Simulation summary

Crystal & Space group & System & Theory & Remark & Result \\
\hline
zinc-blende BP & F-43m & H on P's site, with the pure elements as reservoirs & r2SCAN with HSE06 band edges & not checked against measurements & defect formation energy at mid-gap 4.88 eV; favoured charge state with the Fermi energy at the middle of the band gap 0.00 e \\
beta-MoSi$_2$ & P6$_2$22, #180 & interstitial phosphorus atom, with the pure elements as reservoirs & rev-vdW-DF2 with HSE06 band edges & an unsure finite-size correction; a lower state may be missing; not checked against measurements & defect formation energy at mid-gap 6.77 eV; favoured charge state with the Fermi energy at the middle of the band gap -1 e \\
ScAl$_7$N$_8$ & Cm, #8 & substitutional beryllium on the aluminum site, an ordered alloy, on the 2a site with 4 N neighbours at a mean 1.91 Å, with the pure elements as reservoirs & r2SCAN with HSE06 band edges & not checked against measurements & defect formation energy at mid-gap 2.04 eV; favoured charge state with the Fermi energy at the middle of the band gap -1 e \\
B-Ta$_2$O$_5$ & C2/c, #15 & interstitial carbon atom, in the growth that favours it most, with chemical potentials relative to the elements of 0 eV for C & r2SCAN with HSE06 band edges & a lower state may be missing; not checked against measurements & defect formation energy at mid-gap 0.56 eV \\
3C-SiC & F-43m & Y on C's site, with the pure elements as reservoirs & r2SCAN with HSE06 band edges & not converged with the cell's size; not checked against measurements & defect formation energy at mid-gap 8.94 eV; favoured charge state with the Fermi energy at the middle of the band gap 2 e \\
GaN & - & interstitial tungsten atom, with the pure elements as reservoirs & HSE06 & a lower state may be missing; a hybrid suits this metal reservoir poorly; not checked against measurements & defect formation energy at mid-gap 8.48 eV; favoured charge state with the Fermi energy at the middle of the band gap 2 e; defect formation energy ΔH$_D$,q (q = +4, E$_F$ = E$_V$) 2.53 eV; defect formation energy ΔH$_D$,q (q = +3, E$_F$ = E$_V$) 3.77 eV; defect formation energy ΔH$_D$,q (q = +2, E$_F$ = E$_V$) 5.26 eV; defect formation energy ΔH$_D$,q (q = 0, E$_F$ = E$_V$) 10.79 eV \\
2H-WSe$_2$ & - & substitutional vanadium on the tungsten site, with the pure elements as reservoirs & rev-vdW-DF2 with HSE06 band edges & not checked against measurements & defect formation energy at mid-gap -0.73 eV; favoured charge state with the Fermi energy at the middle of the band gap -1 e \\
cubic AlP & - & substitutional carbon on the phosphorus site, with the pure elements as reservoirs & rev-vdW-DF2 with HSE06 band edges & not checked against measurements & defect formation energy at mid-gap 1.97 eV; favoured charge state with the Fermi energy at the middle of the band gap -1 e \\
HfZrO$_4$ & P$\bar{1}$, #2 & substitutional tungsten on the hafnium site, an ordered alloy, with the pure elements as reservoirs & rev-vdW-DF2 with HSE06 band edges & not checked against measurements & defect formation energy at mid-gap 4.79 eV; favoured charge state with the Fermi energy at the middle of the band gap 2 e \\
HfO2 & Pca21 & Al on Hf's site, with the pure elements as reservoirs & r2SCAN with HSE06 band edges & not checked against measurements & defect formation energy at mid-gap 3.30 eV; favoured charge state with the Fermi energy at the middle of the band gap -1 e \\
h-BN & P63/mmc & Mg on B's site, with the pure elements as reservoirs & HSE06 & not checked against measurements & defect formation energy at mid-gap 5.33 eV; favoured charge state with the Fermi energy at the middle of the band gap -1 e; defect formation energy ΔH$_D$,q (q = +1, E$_F$ = E$_V$) 5.01 eV; defect formation energy ΔH$_D$,q (q = 0, E$_F$ = E$_V$) 6.09 eV; defect formation energy ΔH$_D$,q (q = -1, E$_F$ = E$_V$) 8.09 eV \\
wurtzite InN & P63mc & P on In's site, with the pure elements as reservoirs & r2SCAN with HSE06 band edges & an unsure finite-size correction; not checked against measurements & defect formation energy at mid-gap -2.78 eV; favoured charge state with the Fermi energy at the middle of the band gap 2 e \\
B20 RuSi & - & interstitial nickel atom, with the pure elements as reservoirs & rev-vdW-DF2 with HSE06 band edges & an unsure finite-size correction; a lower state may be missing; not checked against measurements & defect formation energy at mid-gap 2.80 eV; favoured charge state with the Fermi energy at the middle of the band gap 0.00 e \\
GeSi$_3$ & P$\bar{4}$m2, #115 & substitutional palladium on the silicon site, an ordered alloy, on the 1c site with 4 Si neighbours at a mean 2.36 Å, with the pure elements as reservoirs & r2SCAN with HSE06 band edges & not checked against measurements & defect formation energy at mid-gap 1.11 eV; favoured charge state with the Fermi energy at the middle of the band gap 0.00 e \\
α-TeO2 & P41212 & Al on Te's site, with the pure elements as reservoirs & r2SCAN with HSE06 band edges & not checked against measurements & defect formation energy at mid-gap -4.42 eV; favoured charge state with the Fermi energy at the middle of the band gap -1 e \\
hafnon (HfSiO$_4$) & - & substitutional niobium on the hafnium site, with the pure elements as reservoirs & r2SCAN with HSE06 band edges & not checked against measurements & defect formation energy at mid-gap 3.54 eV; favoured charge state with the Fermi energy at the middle of the band gap 1 e \\
GeAsSe & Pnna, #52 & substitutional iodine on the selenium site, with the pure elements as reservoirs & HSE06 & not checked against measurements & defect formation energy at mid-gap 1.06 eV; favoured charge state with the Fermi energy at the middle of the band gap 1 e; defect formation energy ΔH$_D$,q (q = +1, E$_F$ = E$_V$) -0.09 eV; defect formation energy ΔH$_D$,q (q = -1, E$_F$ = E$_V$) 3.21 eV \\
InAl$_7$N$_8$ & Cm, #8 & interstitial molybdenum atom, an ordered alloy, with the pure elements as reservoirs & r2SCAN with HSE06 band edges & a lower state may be missing; an unsure finite-size correction; not checked against measurements & defect formation energy at mid-gap 6.93 eV; favoured charge state with the Fermi energy at the middle of the band gap 2 e \\
rutile TiO$_2$ & - & substitutional boron on the oxygen site, with the pure elements as reservoirs & rev-vdW-DF2 with HSE06 band edges & an unsure finite-size correction; not checked against measurements & defect formation energy at mid-gap -1.94 eV; favoured charge state with the Fermi energy at the middle of the band gap 5 e \\
tetragonal ZrO$_2$ & - & substitutional niobium on the zirconium site, with the pure elements as reservoirs & r2SCAN with HSE06 band edges & not checked against measurements & defect formation energy at mid-gap 1.95 eV; favoured charge state with the Fermi energy at the middle of the band gap 1 e \\
In$_3$AlAs$_4$ & P$\bar{4}$3m, #215 & substitutional tungsten on the indium site, an ordered alloy, with the pure elements as reservoirs & r2SCAN+rVV10 with HSE06 band edges & not checked against measurements & defect formation energy at mid-gap 2.97 eV; favoured charge state with the Fermi energy at the middle of the band gap 1 e \\
zinc-blende CdS & - & substitutional antimony on the sulfur site, with the pure elements as reservoirs & r2SCAN with HSE06 band edges + a polaron self-interaction correction & not checked against measurements & defect formation energy at mid-gap 2.85 eV; favoured charge state with the Fermi energy at the middle of the band gap 0.00 e \\
ferroelectric LiNbO$_3$ & R3c, #161 & interstitial hydrogen atom, with the pure elements as reservoirs & HSE06 & a lower state may be missing; not checked against measurements & defect formation energy at mid-gap -0.85 eV; favoured charge state with the Fermi energy at the middle of the band gap 1 e; defect formation energy ΔH$_D$,q (q = +1, E$_F$ = E$_V$) -3.46 eV; defect formation energy ΔH$_D$,q (q = 0, E$_F$ = E$_V$) 1.05 eV; defect formation energy ΔH$_D$,q (q = -1, E$_F$ = E$_V$) 5.83 eV \\
cubic Sc$_2$O$_3$ & - & substitutional indium on the scandium site, on the 8a site with 6 O neighbours at a mean 2.12 Å, with the pure elements as reservoirs & rev-vdW-DF2 with HSE06 band edges & not checked against measurements & defect formation energy at mid-gap 5.38 eV; favoured charge state with the Fermi energy at the middle of the band gap 0.00 e \\